According to HSE06 with spin–orbit coupling, n-type conduction in BaAu2SnS4 (#23) has a maximum PF/τ at room temperature of 3.8 ×10¹⁰ W/(m K² s), a maximum PF/τ at 600 K of 7.7 ×10¹⁰ W/(m K² s) and a maximum PF/τ at 900 K of 12 ×10¹⁰ W/(m K² s). At the HSE06 level, n-type conduction in praseodymium niobate (PrNbO4) (#15) shows a maximum PF/τ at room temperature of 15 ×10¹⁰ W/(m K² s), a maximum PF/τ at 600 K of 35 ×10¹⁰ W/(m K² s) and a maximum PF/τ at 900 K of 46 ×10¹⁰ W/(m K² s).